DFT results

We ran r²SCAN on tetragonal Ba2 F6 Fe1 (No. 139) (spins ferromagnetic) (remark: doubtful) and found that its lattice constant c is 15.43 Å.

When Ru3Sn4 (R-3m) is calculated with PBEsol (remark: doubtful), the lattice constant c is 21.67 Å.

When TiVO4 (I41md) (+1% uniaxial strain along [100]) is calculated with r²SCAN, the lattice constant c is 5.842 Å, the density is 4.410 g/cm³, the mean distance to the nearest neighbour is 1.856 Å, the shortest distance from V to its first shell of neighbours is 1.831 Å and the longest distance from V to its first shell of neighbours is 2.029 Å.

We ran PBEsol on RhAu3Cu4 (I4/mmm) and found that its lattice constant c is 13.75 Å, its density is 14.32 g/cm³ and its mean distance to the nearest neighbour is 2.618 Å.

We ran PBEsol on LaCmBr3Cl3 (P-6) (-1.5% uniaxial strain along [11-20]) and found that its lattice constant c is 4.323 Å, its density is 5.685 g/cm³, its mean distance to the nearest neighbour is 2.933 Å, its shortest distance from La to its first shell of neighbours is 2.901 Å, its longest distance from La to its first shell of neighbours is 3.087 Å and its mean transverse strain is 0.401 %.

We ran r2SCAN+rVV10 on Sn2BiNbO6 (R3) (+3% uniaxial strain along [11-20]) and found that its lattice constant c is 19.45 Å, its density is 5.989 g/cm³, its mean distance to the nearest neighbour is 2.063 Å, its shortest distance from O to its first shell of neighbours is 1.981 Å, its longest distance from O to its first shell of neighbours is 2.373 Å and its mean transverse strain is -1.210 %.

Experiment gives unstrained Bi2Se2Te (skippenite, R-3m) a = 4.183, c = 29.12 Å and a density of 7.94 g/cm³ (calculated from X-ray cell). When skippenite (Bi2Se2Te) (No. 166) (+3% biaxial strain in the (11-20) plane) is calculated with HSE06+D3, the lattice constant c is 30.96 Å, the density is 7.210 g/cm³, the mean distance to the nearest neighbour is 2.928 Å, the shortest distance from Bi to its first shell of neighbours is 2.850 Å, the longest distance from Bi to its first shell of neighbours is 3.244 Å and the strain normal to the (11-20) plane is -1.234 %.

In the lab, unstrained ZrTe2 (P-3m1) shows a density of 6.38 g/cm³. We ran r2SCAN+D3(BJ) on hexagonal zirconium ditelluride (No. 186) (+2.4% uniaxial strain along [11-20]) and found that its lattice constant c is 13.65 Å, its density is 6.011 g/cm³, its mean distance to the nearest neighbour is 2.897 Å and its mean transverse strain is -0.547 %.